Calculated properties

Task: estimate the r²SCAN result for a P atom occupying a Si lattice site next to the H interstitial in sinoite (disilicon dinitride oxide) (charge 0, C1 symmetry).
Answer: H-P bond distance at the defect site 1.417 angstrom and net integrated spin magnetization 0 μB